## ilmenite CdSnO3 (space group R-3)
PET-OMAD-S+D3(BJ) (machine-learned potential) results
V/N: 12.8 Å3/atom